compound, space group, system, functional, remark, result
Au6MgTa, "P4/mmm, #123", -, DFT-PBEsol, -, density of states within about 0.2 eV of the Fermi level 0.630 states/eV per atom
C4Hf5O, "R-3m, #166", -1% strain applied along the [11-20] axis, AM05, -, density of states within about 0.2 eV of the Fermi level 0.272 states/eV per atom
ZrRuCuAl, F-43m, -, DFT-PBEsol, -, density of states within about 0.2 eV of the Fermi level 0.603 states/eV per atom; mean Fermi velocity 4.348 10⁵ m/s; shear modulus (Hill average) 46.76 GPa; Young's modulus (Hill average) 128.5 GPa; elastic constant C11 205.6 GPa; elastic constant C12 152.4 GPa
HfZrAg, I4mm, -, DFT (LDA), -, density of states within about 0.2 eV of the Fermi level 0.535 states/eV per atom; mean Fermi velocity 4.473 10⁵ m/s
Fe2MoNi5, "I4/mmm, #139", -, DFT-PBEsol, doubtful, density of states within about 0.2 eV of the Fermi level 1.005 states/eV per atom; spin polarisation near the Fermi level -53.22 %; shear modulus (Hill average) 102.2 GPa; Young's modulus (Hill average) 266.9 GPa; elastic constant C11 387.3 GPa; elastic constant C12 111.0 GPa
Co2NiPd, "P4/nmm, #129", lattice fixed to that of Co2PtPd, HISS, -, density of states within about 0.2 eV of the Fermi level 0.279 states/eV per atom; spin polarisation near the Fermi level -13.69 %; largest spin moment on one atom 2.411 μB
In4Pb3, R-3m, on the lattice of In4Sn3, DFT (r2SCAN), -, density of states within about 0.2 eV of the Fermi level 0.538 states/eV per atom
La3Ga4Sn2, C2/m, -, SCAN+rVV10, -, density of states within about 0.2 eV of the Fermi level 0.339 states/eV per atom
Co4Cu4Ru, "I4/mmm, #139", -, hybrid DFT (HSE06), -, density of states within about 0.2 eV of the Fermi level 0.295 states/eV per atom; spin polarisation near the Fermi level -38.62 %; largest spin moment on one atom 2.290 μB
GePd3SiTi, "P-6m2, #187", -, mBEEF, -, density of states within about 0.2 eV of the Fermi level 0.578 states/eV per atom
ZrTa2Mo2C5, C2/m, +3% biaxial strain in the (100) plane, DFT (r2SCAN), -, "density of states within about 0.2 eV of the Fermi level 0.225 states/eV per atom; energy relative to the unstrained cell 35.38 meV/atom; mean in-plane stress, positive in tension 15.81 GPa"
AsCHf2, "P63/mmc, #194", lattice fixed to that of Hf2CSb, WC, -, density of states within about 0.2 eV of the Fermi level 0.584 states/eV per atom